r²SCAN+rVV10 gives a bilayer of α-In2Se3-type Al2Te3 (fourfold side down) with its upper layer shifted 5/12 of the cell's long diagonal from AbBcA AbBcA stacking (sites lettered from the bottom, anions in capitals, AbBcA BcCaB is at 1/3) (remark: not checked against measurements; rough, as the gap is nearly or fully closed) an energy relative to AbBcA BcCaB stacking of 10.23 meV per unit cell, an interlayer spacing between the facing atomic planes of 3.613 Å and an electrostatic potential step (vacuum above minus below) of -2527.9 mV.